Simulation summary

pristine RuAl(110), N atom (bonded to 2 C and Si, and to Ru of the surface) of intact adsorbed SiH3(NMe2), coverage 1.00 × 10¹⁴ cm⁻²
functional: r2SCAN on r2SCAN+rVV10 geometries
remark: at best metastable, as a reacted form is lower
ground-state q_Bader(N): -1.43 e
final-state partial charge on N from Bader analysis, including the charge of the core hole: -1.30 e
core-hole-induced increase in the adsorbate's Bader electron count (overestimates CT): 0.40

otherwise bare anatase TiO₂(101) slab carrying 2.6 adsorbed HF per nm², surface unit cell of 1.16 nm²
functional: RPBE//r2SCAN+rVV10
vacuum level shift relative to the unmodified surface, referenced to the electrostatic potential deep in the slab: 0.08 eV

heavily Ge-doped 4H-SiC (P6_3mc) with 6.25% substitution on the Si sublattice (3.0×10²¹ cm⁻³), neutral impurity under periodic boundary conditions, hexagonal-layer site surrounded by 4 C, site-symmetry group 3m, cell held at the undoped r2SCAN lattice, without spin-orbit coupling
functional: LAK on r2SCAN geometries
remark: not checked against measurements; another form is close in energy, and other methods may prefer it
ΔEV on doping (host-core aligned): 0.035 eV
spectral weight retained by the valence band edge: 97 %
germanium character of the valence band edge: 3.5 %
conduction-band shift ΔEc relative to the undoped crystal, aligned at the host cores: 0.065 eV
CBM spectral weight: 98 %
Ge share of the CB edge: 2.7 %

Σ3 (110) twist grain boundary in CsCl-type NiAl
functional: PBEsol + Landauer transport
remark: the same calculation in r2SCAN missed its lab check on pure metals' clean boundaries
specific resistance: 0.443 fΩ m²
⟨R⟩, average electron reflection probability: 31.4 %
area-normalized Landauer conductance: 0.7086 ×10¹⁵ S/m²

3C-SiC (F-43m), O on C's site next to a vacancy of C, in the lowest form on its migration path
functional: r2SCAN meta-GGA
remark: a rival form or path lies close; not checked against measurements
P_min (q = +2, EF at VBM), lowest principal value of the elastic dipole tensor Pij (P > 0 for expansion): -20.5 eV
elastic dipole P_mid (intermediate eigenvalue, positive for outward expansion of the crystal), charge +2, EF = VBM: -6.8 eV
largest eigenvalue of the defect force-dipole tensor at charge +2, with the Fermi level at the valence band edge (positive when the defect expands the lattice): 20.8 eV

(110) surface of molybdenum carrying 0.9 I per nm² on the terrace, etch step *Mo + *I → MoI(g) (the Mo is an adatom, and takes I from the terrace), surface unit cell of 1.12 nm²
functional: rev-vdW-DF2//r2SCAN+rVV10
remark: not checked against measurements
reaction energy to the adsorbed products, before desorption: 0.14 eV

PtSi (platinum silicide) (Pnma), substitutional nickel impurity at the silicon site (Ni_{Si})
functional: r2SCAN meta-GGA
remark: not checked against measurements; the crystal distorts easily, so it may depend on the cell
formation energy relative to the most stable Ni site in the extreme Pt-rich limit, where a native defect has zero formation energy: 0.70 eV
formation energy relative to the most stable Ni site in the extreme Si-rich limit, where a native defect has zero formation energy: 1.81 eV
defect formation energy relative to the lowest-energy Ni site, with chemical potentials halfway between their extremes: 1.26 eV

pristine W(110), reaction Mo(PhEt)2 → C16H19Mo* + H* (by C-H scission; Mo(PhEt)2 = bis(ethylbenzene)molybdenum) at a full inhibitor layer of trimethoxy(propyl)silane (bound by Si(nPr)(OMe)3 → SiC5H13O2* + CH2O* + ½ H2; 2.0 per nm²), 1.48 nm² periodic slab, gas held at 10 Pa
functional: transition-state theory on r2SCAN+rVV10
remark: not checked against measurements; assumes that the H is carried off; the inhibitors move aside, over an unknown barrier; with estimated vibrations
log10(net TOF / s⁻¹) at 150 °C, without competing reactions: -16.4
log10(net TOF / s⁻¹) at 250 °C, without competing reactions: -13.9
log10(net TOF / s⁻¹) at 350 °C, without competing reactions: -12.1

gas-phase CF₃⁺ formation via e⁻ + C₂F₅Br → CF₂Br + CF₃⁺ + 2e⁻, parent molecule: bromopentafluoroethane
functional: B2GP-PLYP-D3(BJ)//ωB97X-D3(BJ)
remark: this method's mean absolute error is over its lab check's limit
thermochemical onset at 0 K: 12.86 eV

Ge–Ge bond oxidation in Ge(GeH₃)₂(OH)-GeH₃ (a germanium cluster model) by H₂O₂ in aqueous solution, 3 additional explicit water molecules, 1 M etchant, single-step oxidation
functional: B3LYP-D4/C-PCM
remark: this method missed its lab check; B3LYP-D4 and ωB97M-V disagree, so the saddle may be misplaced; ωB97M-V's barriers for Ge and SiGe are far above those from measured etch rates
G(top) − G(bottom) at 25 °C for the two points that set the ωB97M-V barrier: 124.9 kJ/mol

polar orthorhombic (Pca21) ZrO₂ with Ga on 6.25% of the cation sites and compensating vacancies on 1.56% of the O sites, film orientation (001), biaxial strain -3%, alloy model: one Zr₃₀Ga₂O₆₃ SQS, domain state: single, tensor axes: 1 = long axis, 3 = P direction from the fluorite reference
functional: r2SCAN+rVV10
remark: functionals disagree widely
clamped-ion e33: 0.65 C/m²
e33 − e33^(0), with e33^(0) the clamped-ion term: -0.72 C/m²

amorphous oxide of Ga and Zn in the atomic ratio 1:5, Zn atom (bonded to 4 O at 1.90 to 2.06 Å) (the higher in coupling of 2 such), quenched structure 1, no defects
functional: HSE06 on r2SCAN geometries
remark: such values missed their lab check; a learned potential made the glass
C_Q(⁶⁷Zn): 27.7 MHz

gaseous Rh(allyl)(CO)2, name: (allyl)dicarbonylrhodium
functional: binary-encounter-Bethe (BEB) theory on Hartree-Fock orbitals with an ωB97M-V threshold
remark: not checked against measurements; Hartree-Fock's electronic state may differ from DFT's
total electron ionization cross section at 8 eV: 0.00807 Å²
total electron ionization cross section at 10 eV: 0.717 Å²
total electron ionization cross section at 12 eV: 1.63 Å²
total electron ionization cross section at 15 eV: 3.29 Å²
total electron ionization cross section at 20 eV: 6.49 Å²
total electron ionization cross section at 30 eV: 12.0 Å²

gas-phase dissociation ZrCp2Cl2 → ZrCp2Cl + Cl
functional: B2GP-PLYP-D3(BJ)//ωB97X-D3(BJ)
remark: not checked against measurements
bond dissociation energy at 0 K: 4.46 eV

W on Mo's site beside a vacancy of Se in free-standing monolayer 2H-MoSe2
functional: rev-vdW-DF2
remark: such values missed their lab check
(0/-1) CTL above the VBM: 1.37 eV
(0/-1) CTL below the CBM: 0.13 eV
position of the 0/-1 defect transition level relative to E_vac: -4.17 eV

SiO₂ layer on Si(001) (model no. 3), Si dangling bond (backed by three Si, a model of the Pb1 centre) near the interface, 1.0 Å into the Si from interface 1, total charge 0, reaction: Si• + H2 → Si-H + H
functional: r2SCAN meta-GGA
remark: one path at one site in one model; only H's modes are counted; the same calculation in HSE06 missed its lab check
change in forward barrier height due to zero-point energy, for hydrogen: -0.127 eV
zero-point correction to the forward migration or reaction barrier for ²H: -0.090 eV
zero-point correction to the reverse barrier with hydrogen: 0.008 eV
ZPVE correction to the reverse reaction barrier with D: 0.006 eV
reaction-energy shift from zero-point motion for ¹H: -0.134 eV
reaction ZPE change, products minus reactants, with D: -0.095 eV

α-AlF3 (R-3c), interstitial C, with the pure elements as reservoirs
functional: rev-vdW-DF2 with HSE06 band edges
remark: a lower state may be missing; not checked against measurements
defect formation energy at mid-gap: 6.71 eV
stable charge state q at midgap EF: 0.00 e

amorphous In-Ga-Zn oxide (In:Ga:Zn = 3:1:2), O atom (bonded to 1 In and 2 Zn; 3.86 Å from the defect) at interstitial H (charge -1; as H on metal; nearest metals In at 1.8 Å, Ga at 2.2 Å, Zn at 2.3 Å, In at 3.1 Å and In at 3.3 Å)
functional: HSE06 on r2SCAN geometries
remark: such values missed their lab check; a learned potential made the glass; usually not the lowest form at this charge
¹⁷O quadrupole coupling C_Q (eQV_zz/h): 3.21 MHz

amorphous In-Ga-Zn oxide (In:Ga:Zn = 3:2:1), O atom (bonded to 1 In and 2 Ga; 2.67 Å from the defect) at an O vacancy holding one H (charge -1; as H on metal; the missing O was bonded to 2 In and 2 Ga; nearest metals In at 2.0 Å, In at 2.3 Å, Ga at 2.3 Å, Ga at 2.3 Å and In at 2.9 Å)
functional: r2SCAN meta-GGA
remark: such values missed their lab check; a learned potential made the glass; it may ionize in a larger cell; metals trap two of the electrons, and in HSE06 such forms are almost never as stable as charge +1; the sign means little, as η is near 1
¹⁷O quadrupole coupling C_Q (eQV_zz/h): -5.01 MHz
quadrupole asymmetry parameter η: 0.98

pristine Cu(111), reaction RuO4 → RuO3* + O* at a full inhibitor layer of aniline (bound by aniline → C6H6N* + ½ H2; 5.4 per nm²), less one molecule per cell,, 1.48 nm² periodic slab, gas held at 10 Pa
functional: transition-state theory on r2SCAN+rVV10
remark: not checked against measurements; from a constrained structure, not a true saddle; the rate leaves out the wait in a deeper state, so may be far too fast; the top may be a constrained point on the way into the layer; with estimated vibrations
log10 of the backward rate constant (s⁻¹) at 250 °C: -12.0
log10 of the reaction probability at 250 °C: -6.5

SiO₂ (amorphous, low density), one N2 molecule, at the TS, bottleneck of one cell, ring = 9 Si + 9 O, d(bottleneck center–nearest atom) = 2.59 Å in the unperturbed host, guest–host d_min = 2.79 Å for N···O
functional: r2SCAN+rVV10
remark: the glass is a bond-switching model; one of the path's saddles is unconfirmed, so the barrier may be too low
highest harmonic eigenfrequency of the guest with the glass immobilised: 2500 cm-1
2nd highest harmonic vibrational wavenumber of the guest in the rigid glass: 190 cm-1
3rd highest harmonic frequency of the guest (host atoms fixed): 160 cm-1
4th highest harmonic normal-mode frequency of the gas species with the glass network fixed: 60 cm-1
5th highest harmonic normal-mode frequency of the gas species with the glass network fixed: 30 cm-1

hydroxylated α-Al₂O₃(0001) (15.3 bridging OH/nm²), Si atom (in C4H13N2Si; bonded to H and 2 N, and to O of the surface) of the adsorbed product of the step O-H* + SiH(NMe2)3 → O-SiH(NMe2)2* + HNMe2, coverage 0.73 × 10¹⁴ cm⁻²
functional: HSE06 ΔSCF on r2SCAN+rVV10 geometries
remark: not checked against measurements; the product may have lower forms
core-level Si 2p3/2 binding-energy shift (relative to Si bonded to H and 3 N in gaseous SiH(NMe2)3): -0.42 eV

initially clean AlN(101̄0) after adsorption of 2.2 F atoms per nm², surface unit cell of 0.93 nm²
functional: RPBE//r2SCAN+rVV10
vacuum level shift relative to the unmodified surface, referenced to the electrostatic potential deep in the slab: 1.20 eV

gaseous Mo2Cl10 in the saturated vapor over solid Mo2Cl10, molecular crystal in the Pnma structure, primitive cell containing 4 formula units
functional: r2SCAN+rVV10//rev-vdW-DF2
remark: the same calculation in rev-vdW-DF2 missed its lab check on differences between like compounds; melting and decomposition are ignored; the crystal's vibrations may need more k-points; the crystal's electronic state is unsure
mole fraction at T(P_vap = 1 Torr): 8.1e-05